Computed values

[r²SCAN] amorphous gallium-zinc oxide (5:1 Ga:Zn), O atom (bonded to 3 Ga and 1 Zn at 1.96 to 2.15 Å), pristine, quenched model 1 (remark: such values missed their lab check; a learned potential made the glass): ¹⁷O C_Q = 2.40 MHz, EFG asymmetry parameter η = 0.72
[DD-RSH-CAM + a hydrogenic model with r2SCAN's band mass] tetragonal GeSi3 (#115), phosphorus-on-silicon substitution (P_Si), at the 1c lattice site of an ordered alloy, surrounded by 4 silicon atoms averaging 2.36 Å from the site (remark: this method missed its lab check): (0/1+) donor level above the valence band = 0.87 eV, (0/1+) donor level below the conduction band = 0.03 eV
[HSE06+rVV10 on r2SCAN+rVV10 geometries] isolated Ti atom on defective free-standing ML GaS (one V_S, upper face) (remark: not checked against measurements; leaving the opening costs more; a lower state that displaces an atom of the sheet isn't counted): E_b for penetration through the sheet, from the most stable site = 1.71 eV
[HSE06 on r2SCAN+rVV10 geometries] a stack of α-In2Se3 (fourfold side down), α-In2Se3 (fourfold side up) and α-In2Se3 (fourfold side down) (bottom to top) in AbBcA CaBbC AbBcA stacking, sites lettered from the bottom, anions in capitals (remark: not checked against measurements): calculated band-gap energy = 1.2 eV
[transition-state theory on r2SCAN+rVV10] Cu2O(100) with 5.6 bridging OH per nm² (a model of copper's native oxide), reaction O-H* + Ru(tmm)(CO)3 → O-Ru(CO)3(tmm·H)* (Ru(tmm)(CO)3 = tricarbonyl(trimethylenemethane)ruthenium) at a full inhibitor layer of acetylacetone (enol) (bound by Hacac + OH* → C5H7O2* + H2O; 2.8 per nm²), 1.43 nm² cell, gas at 10 Pa (remark: not checked against measurements; a higher saddle may lie on the way; from a constrained structure, not a true saddle; the product can fall back, so it assumes a further step that takes 1 s; the true top may be higher; with estimated vibrations): log10 of the site-normalized net reaction rate in s⁻¹ at 150 °C, with competing channels neglected = -34.9, log10 of the site-normalized net reaction rate in s⁻¹ at 250 °C, with competing channels neglected = -30.9, log10 of the site-normalized net reaction rate in s⁻¹ at 350 °C, with competing channels neglected = -28.2
[transition-state theory on optB88-vdW//r2SCAN+rVV10] bare Cu(111) slab, reaction Ru(EtCp)2 → Ru(EtCp)* + EtCp* (Ru(EtCp)2 = bis(ethylcyclopentadienyl)ruthenium) at a full inhibitor layer of CF3COOH (bound by CF3COOH → C2O2F3* + ½ H2; 6.1 per nm²), less one molecule per cell,, 1.48 nm² surface unit cell, gas-phase pressure of 10 Pa (remark: not checked against measurements; a surface atom is drawn up, over an unknown barrier; from a constrained structure, not a true saddle; the adsorbed precursor is ionized, so this holds only at about one per cell; the final products' energy is unknown; the inhibitors move aside, over an unknown barrier; with estimated vibrations): log10 of the site-normalized net reaction rate in s⁻¹ at 150 °C, with competing channels neglected = -32.8, log10 of the site-normalized net reaction rate in s⁻¹ at 250 °C, with competing channels neglected = -25.6, log10 of the site-normalized net reaction rate in s⁻¹ at 350 °C, with competing channels neglected = -21.5
[rev-vdW-DF2//r2SCAN+rVV10] clean InN(0001) with a 2×2 In-adatom reconstruction, reaction SiH4(g) → SiH3* + H* (dissociative adsorption; SiH3 goes to the In adatom and H to the In rest atom) at an adatom and the nearest rest atom (bare In and bare In), lateral cell area of 1.30 nm² (remark: not checked against measurements; its electronic state is in doubt): binding energy before reaction (negative if bound) = -0.32 eV
[scalar-relativistic LDA] free pair of neutral selenium and mercury atoms, lowest-energy state found, separate α and β spatial orbitals (remark: unlike r2SCAN's): number of unpaired electrons (n_α − n_β) at r = 0.35 Å = 2, number of unpaired electrons (n_α − n_β) at r = 0.45 Å = 0.00, number of unpaired electrons (n_α − n_β) at r = 2.4 Å = 0.00
[r2SCAN+rVV10] HfO2 (polar orthorhombic Pca2₁) doped with Al on 6.25% of the cation sublattice and charge-balanced by vacancies on 1.56% of O sites, polar-phase (111) in-plane lattice, ε_∥ = +1%, this phase in its lowest-energy epitaxial orientation, single quasirandom Hf30Al2O63 supercell: CN_eff(Al) = 5.1, average bond length of Al = 1.916 Å, CN_eff(Hf) = 6.5, average bond length of Hf = 2.126 Å, CN_eff(O) = 3.3, average bond length of O = 2.110 Å
[r2SCAN+rVV10 on rev-vdW-DF2 geometries] bare monoclinic HfO2(001), ordered monolayer of the thiol C18H38S (R-SH → RS* + H*, R = octadecyl, H* on a surface anion), 2.53 molecules per nm², 2 per cell (remark: not checked against measurements; includes a rearrangement of the surface): energy of reaction per attached molecule starting from the unfunctionalised substrate and the gas (negative if downhill) = -3.26 eV
[harmonic transition-state theory on r2SCAN+rVV10//rev-vdW-DF2] C2H2(ads) → 2 CH(ads) on Ru(10-15) (remark: the same calculation in rev-vdW-DF2 missed its lab check on barriers): log10 k_f(200 °C) in s⁻¹ = 1.4, log10 k_f(300 °C) in s⁻¹ = 3.4, log10 k_f(400 °C) in s⁻¹ = 4.9, log10 of the reverse rate constant in s⁻¹ at 300 °C, per site at unit coverages = -0.8, log10 of the reaction probability per gas-surface collision at 300 °C = 0.0
[optB88-vdW on rev-vdW-DF2 geometries] bare monoclinic WO3(001), ordered monolayer of the carboxylic acid C12H24O3 (R-COOH → RCOO* + H*, R = 11-hydroxyundecyl, H* on a surface anion), 1.84 molecules per nm², 1 per cell (remark: this kind of calculation missed its lab check; such changes were mostly too negative; protons moved, so the layer isn't quite the equation's product): work function shift ΔΦ on coating (vacuum-level step, excluding band bending) = -1.26 eV
[CCSD(T)//ωB97X-D3(BJ)] gas-phase formation of the bare Zn⁺ ion via e⁻ + Zn(SiH3) → Zn⁺ + SiH3 + 2e⁻ (remark: not checked against measurements): 0 K thermochemical limit for the reaction = 9.95 eV
[r2SCAN+rVV10] one Ag atom on free-standing monolayer 1H-WS2 with two S vacancies, one in each face and as close as they can be, where it lands: electrons lost by Ag according to Bader charge analysis = 0.18 e, Hirshfeld moment on Ag = 0.03 μ_B, total magnetisation = 1 μ_B, shortest Ag-W distance = 2.79 Å
[LAK ΔSCF on r2SCAN geometries] amorphous 2:2:1 indium-gallium-zinc oxide, Ga atom (neighbours O at 1.84, 1.88, 1.93, 2.01 and 2.11 Å; nearest metal Zn at 3.02 Å), pristine, quenched model 5 (remark: not checked against measurements; a learned potential made the glass): Ga 2p binding energy relative to the average for gallium in the defect-free film = -0.36 eV
[a collision-limit estimate on PBE0-D3(BJ)] gas-phase reaction BHEt2 → BHEt + Et (remark: not checked against measurements): upper bound on log10(k∞/s⁻¹) at 200 °C = -24.9, upper bound on log10(k∞/s⁻¹) at 300 °C = -17.0, upper bound on log10(k∞/s⁻¹) at 400 °C = -11.5
[r²SCAN] halite-structured Al0.67Sc0.33N with a cation-site Ca occupancy of 8.33% and an anion-site O occupancy of 8.33%, zero stress, one Al28Sc16Ca4N44O4 special quasirandom structure (SQS) (remark: not checked against measurements): a-axis lattice constant = 4.298 Å
[B3LYP-D4/C-PCM with no outer waters] Co(C2H7NO)(H2O)4²⁺ (aq), octahedral, quartet, ligand bound by 1 alcohol OH and 1 amine N, protonated at coordinated alcohol O; ligand, in any protonation state: ethanolamine: oxygen–hydrogen bond length for the most positive hydrogen = 0.971 Å, ZPE correction = 523.2 kJ mol⁻¹, CN of Co = 6
[LAK on r2SCAN geometries] amorphous Ga2O3, O atom (bonded to 3 Ga at 1.87 to 1.89 Å), defect-free, quenched sample 1 (remark: such values missed their lab check; a learned potential made the glass): ¹⁷O C_Q = 5.93 MHz
[HSE06 + Boltzmann transport with a constant mean free path] trigonal Pb2Ag5O6 (#162), r2SCAN-optimized geometry (remark: not checked against measurements): three-axis-averaged transverse orbital Δρ/ρ(0) at Bℓ = 100 T nm (ℓ the mean free path) = 0.14 %, three-axis-averaged transverse orbital Δρ/ρ(0) at Bℓ = 1000 T nm (ℓ the mean free path) = 10 %, orbital contribution to the longitudinal magnetoresistance at Bλ = 100 T nm, averaged over x, y and z = 0.008 %, orbital contribution to the longitudinal magnetoresistance at Bλ = 1000 T nm, averaged over x, y and z = 0.37 %
[ωB97M(2)//PBE0-D3(BJ)] gas-phase reaction Hf(OMe)4(AsH3) → Hf(OMe)4 + AsH3 (remark: not checked against measurements): ΔH_diss(298 K) of the bond = 10.4 kJ mol⁻¹
[PBEsol] Si(111), with one H on each top Si atom, band of the Si-H stretch of SiH bonded to three Si (4 modes per cell) at the reacting site before the step Si-H* + MoO2Cl2 → Si-MoO2Cl* + HCl, 1.2 nm² cell: intensity-weighted mean harmonic frequency = 2089 cm⁻¹
[r2SCAN+SOC + Boltzmann transport with a constant mean free path] hexagonal Rh3YSi2 (#191), r2SCAN-optimized geometry (remark: the same calculation in r2SCAN missed its lab check; so anisotropic that a polycrystal's value can lie far from the mean): low-field ordinary Hall constant at 295 K for a field applied along the a direction (positive if hole-like) = 0.074 ×10⁻¹⁰ m³/C, low-field ordinary Hall coeff. (295 K, B ∥ c, n-type negative) = -11.1 ×10⁻¹⁰ m³/C, orientation-averaged normal Hall coefficient at 295 K (low field, negative for n-type conduction) = -3.66 ×10⁻¹⁰ m³/C
[r2SCAN+rVV10] Y-doped monoclinic ZrO2 (P21/c) with 6.25% of cation sites doped, charge-compensating O vacancies on 1.56% of O sites and uncompensated O vacancies on a further 1.56%, zero stress, one Zr30Y2O62 special quasirandom structure (SQS) (remark: not checked against measurements): calculated band-gap energy (counting any defect levels) = 1.7 eV